First-principles data

Crystal, Symmetry, Theory, Result
AgN2Cl2, Pnma, GGA-PBEsol, E_f -0.2 eV atom⁻¹
Bi2CoFeO6, P4mm, HSE06, computed smallest valence-to-conduction band separation at the same k-point 3.17 eV; ρ 7.88 g/cm³
CaCoSi, P4/nmm, GGA-PBEsol, total magnetic moment per atom 0.0 μB per atom
lithium zinc silicate, Pc, r²SCAN, computed band gap Eg 4.7 eV